Calculated properties

- ZrLi$_{5}$NAs$_{2}$ (P4/mmm): TPSS formation energy from the elements -0.80 eV/atom